compound  system  method  remark  result
Ag4 cluster on Pt(111)  lowest-energy structure found, unreacted with the surface  PBEsol  the same calculation in r2SCAN+rVV10 missed its lab check  cluster binding energy per atom vs. separated adatoms on the surface (positive = bound) 0.15 eV; ΔE for detaching one adatom to infinite separation on the surface 0.24 eV; energy per atom relative to the bulk metal 0.05 eV; E_b/n relative to isolated gas-phase atoms (positive = bound) 3.04 eV; ΔE of fission into supported clusters of size 2 and 2 0.44 eV
CH₃F_ads → CH₃_ads + F_ads on silicon-terminated NiSi₂(111)  -  optB88-vdW//rev-vdW-DF2  the same calculation in rev-vdW-DF2 missed its lab check; a structure isn't fully relaxed  barrier height from the adsorbed reactant to the transition state 0.61 eV; TS energy vs. gas-phase reactant 0.40 eV
aqueous cleavage of the Ga-O bond of Ga(OH)2(H2O)-OZn(OH)(H2O)2 (a cluster model of an oxide of In, Ga, Zn or Sn, such as IGZO or ITO) by water  hydrolysis in pure water, 3 additional explicit water molecules  ωB97M-V/SMD//B3LYP-D4  this method missed its lab check; the change with temperature is unreliable; the metal has fewer neighbors than in many solids, so may react far more easily than its film; the metal may hold too few waters; ωB97M-V's barriers on metals are below measured ones; forms with a further bridge, which can be much lower, were left out  effective activation Gibbs energy at 80 °C (maximum rise above the lowest preceding minimum, reactants included) 53.0 kJ mol⁻¹; log₁₀(k_TST/s⁻¹) per bond (pure H₂O, 80 °C) 5.0; effective activation Gibbs energy at 160 °C (maximum rise above the lowest preceding minimum, reactants included) 68.3 kJ mol⁻¹; log₁₀(k_TST/s⁻¹) per bond (pure H₂O, 160 °C) 4.7
otherwise clean GaP(001) with the (2×4) mixed-dimer reconstruction  reaction H* → H(g) (desorption of a radical) at a surface Ga atom, one P neighbor left uncapped, A_cell = 2.36 nm²  RPBE//r2SCAN+rVV10  not checked against measurements  energy change on desorption 1.54 eV